Computed values

Crystal, Space group, Case, Functional, Remark, V/N [A^3/atom]
TiTaNbN3, P3m1, at 9 GPa, DFT (r2SCAN), -, 10.1
trigonal Hf2SnS4Se2, "P3m1, trigonal", -, rev-vdW-DF2, -, 23.4
SbVO4, Cmc21, -, DFT (r2SCAN), -, 12.9
hexagonal Ti4C2TeSe, "P-6m2, hexagonal", -, DFT (PBEsol), -, 13.8
monoclinic Li2HfS2Se, "C2/m, monoclinic", -, PET-OMAD-S (machine-learned potential), -, 20.2
orthorhombic Pt3Ni2Al, "Cmmm, orthorhombic", -, DFT (r2SCAN), doubtful, 13.5
tetragonal Cr8Co, "I4/mmm, tetragonal", under biaxial strain of +3% in the (001) plane, MEAM (force field), -, 12.2
orthorhombic TaWMoCo5, "Amm2, orthorhombic", -, DFT (r2SCAN), doubtful, 12.5